Simulation summary

With HSE06 hybrid DFT, we obtain for delta-niobium nitride a formation energy of -1.04 eV/atom. Experimentally, NbN (phase not stated) has a formation enthalpy of -56.2 kcal/mol (298 K).
With SCAN, we obtain for Cr₂₃C₆ (Fm3̄m, cubic) a formation energy of 0.10 eV/atom. As measured, it has a formation enthalpy of -87.2 kcal/mol (298 K).
Calculations on erlichmanite (osmium disulfide) with rev-vdW-DF2 yield a formation energy of -0.47 eV/atom. As measured, OsS2 (Pa-3) has a formation enthalpy of -35 kcal/mol (298 K).
With revTPSS, we obtain for triiron silicide (Fm3̄m, cubic) a formation energy of -0.39 eV/atom. When it is measured, the formation enthalpy is -93.8 kJ/mol (298 K).